Simulation summary

Ga$_{2}$InZn$_{3}$Rh$_{8}$Ti$_{2}$ (space group No. 139); r²SCAN; formation energy -0.74 eV/atom
Cs2K2ZnBiSb (space group R3m); LDA; formation energy -0.43 eV/atom
PbCdSn2S4 (space group Imma); PBEsol; formation energy -0.47 eV/atom
NiCo$_{2}$Hf$_{3}$Si$_{3}$ (space group No. 156); r2SCAN+rVV10; formation energy -0.41 eV/atom